Computed values

When dissociation of adsorbed HF into F* and H* on Rh(111) at a F precoverage of 11.9 nm⁻² (surface cell area 1.01 nm²) is calculated with harmonic transition-state theory on r²SCAN+rVV10//rev-vdW-DF2 (remark: the same calculation in rev-vdW-DF2 missed its lab check on clean surfaces' barriers; an adsorbed state may be short-lived; the barrier may be too high, as the path starts above the reactants' lowest state; a lower path, on which other bonds change too, may exist; only an estimate, as no saddle converged; the slab's lower magnetic state isn't used), the log10 of the forward rate constant in s⁻¹ (200 °C) is -11.8, the log10 of the forward rate constant in s⁻¹ (300 °C) is -7.4 and the log10 of the forward rate constant in s⁻¹ (400 °C) is -4.3.